First-principles data

At the r2SCAN meta-GGA level, ScCoCu (Imma) shows an elastic stiffness constant C11 of 194 GPa, an elastic stiffness constant C12 of 84.9 GPa, an elastic stiffness constant C13 of 107 GPa, an elastic stiffness constant C22 of 249 GPa, an elastic stiffness constant C23 of 74.1 GPa and an elastic stiffness constant C33 of 168 GPa. At the r2SCAN meta-GGA level, Co₅Ni (Cm) shows an elastic stiffness constant C46 of -15.3 GPa. According to r2SCAN+rVV10, Ag3NbTe2S2 (Cmm2) has an elastic stiffness constant C11 of 52.5 GPa, an elastic stiffness constant C12 of 21.7 GPa, an elastic stiffness constant C13 of 12.4 GPa, an elastic stiffness constant C22 of 44.7 GPa, an elastic stiffness constant C23 of 11.6 GPa and an elastic stiffness constant C33 of 51.0 GPa. According to r2SCAN meta-GGA, Ni8ZnP2 (P-1) has an elastic stiffness constant C45 of -12.2 GPa, an elastic stiffness constant C46 of 5.3 GPa and an elastic stiffness constant C56 of 16.8 GPa. According to r2SCAN meta-GGA, ScPt7P2 (I4/mmm) has an elastic stiffness constant C11 of 300 GPa, an elastic stiffness constant C12 of 205 GPa, an elastic stiffness constant C13 of 179 GPa, an elastic stiffness constant C33 of 267 GPa, an elastic stiffness constant C44 of 58.7 GPa and an elastic stiffness constant C66 of 120 GPa. According to r2SCAN meta-GGA, NbRu2Au (P4/mmm) has an elastic stiffness constant C11 of 419 GPa, an elastic stiffness constant C12 of 158 GPa, an elastic stiffness constant C13 of 210 GPa, an elastic stiffness constant C33 of 381 GPa, an elastic stiffness constant C44 of 194 GPa and an elastic stiffness constant C66 of 171 GPa. According to r2SCAN meta-GGA, Zr₃Si (P4₂/n) has an elastic stiffness constant C16 of -1.3 GPa. According to r2SCAN meta-GGA, ScZr₂Fe (Immm) has an elastic stiffness constant C44 of 53.3 GPa, an elastic stiffness constant C55 of 51.8 GPa and an elastic stiffness constant C66 of 38.5 GPa. According to r2SCAN meta-GGA, CuInV4S8 (I-4m2) has an elastic stiffness constant C11 of 157 GPa, an elastic stiffness constant C12 of 59.1 GPa, an elastic stiffness constant C13 of 72.5 GPa, an elastic stiffness constant C33 of 118 GPa, an elastic stiffness constant C44 of 50.3 GPa and an elastic stiffness constant C66 of 37.5 GPa. According to r2SCAN+rVV10, S (P2₁2₁2₁) has an elastic stiffness constant C11 of 23.9 GPa, an elastic stiffness constant C12 of 6.2 GPa, an elastic stiffness constant C13 of 4.6 GPa, an elastic stiffness constant C22 of 15.0 GPa, an elastic stiffness constant C23 of 7.6 GPa and an elastic stiffness constant C33 of 13.5 GPa. According to r2SCAN meta-GGA, Pd₃Bi₂ (Ibam) (remark: elastically unstable) has an elastic stiffness constant C11 of 125 GPa, an elastic stiffness constant C12 of 81.7 GPa, an elastic stiffness constant C13 of 69.8 GPa, an elastic stiffness constant C22 of 143 GPa, an elastic stiffness constant C23 of 85.5 GPa and an elastic stiffness constant C33 of 159 GPa. At the r2SCAN meta-GGA level, Bi₂MgHfO₆ (R3) shows an elastic stiffness constant C15 of -0.1 GPa. At the r2SCAN meta-GGA level, VMnNi₂ (I4/mmm) shows an elastic stiffness constant C11 of 212 GPa, an elastic stiffness constant C12 of 139 GPa, an elastic stiffness constant C13 of 139 GPa, an elastic stiffness constant C33 of 293 GPa, an elastic stiffness constant C44 of 141 GPa and an elastic stiffness constant C66 of 133 GPa. According to r2SCAN+rVV10, C₄H₆CdO₆ (P1̄) has an elastic stiffness constant C45 of -2.3 GPa, an elastic stiffness constant C46 of -10.1 GPa and an elastic stiffness constant C56 of 3.8 GPa. At the r2SCAN+rVV10 level, C20H34N4O18U2 (P-1) shows an elastic stiffness constant C44 of 11.3 GPa, an elastic stiffness constant C55 of 7.4 GPa, an elastic stiffness constant C66 of 7.1 GPa, an elastic stiffness constant C14 of -1.7 GPa, an elastic stiffness constant C15 of -1.6 GPa and an elastic stiffness constant C16 of 2.8 GPa. At the r2SCAN+rVV10 level, As₂Se₃ (P1̄) shows an elastic stiffness constant C45 of 0.1 GPa, an elastic stiffness constant C46 of -0.2 GPa and an elastic stiffness constant C56 of -1.0 GPa.